Calculated properties

Crystal; Case; Functional; Remark; ²⁷Al CQ [MHz]; Site spin magnetisation (Voronoi-cell integration) [electrons]
α-Al2O3; interstitial hydrogen atom, charge 0, spin 1/2, about S6 symmetry, nucleus: Al with 6 O at 1.89 to 1.97 Å and 1 H at 1.93 Å, 1.93 Å from the atom with the most spin, mean of 2 alike; r2SCAN on HSE06 geometries; this charge is never the stable one; 0.57; 0.002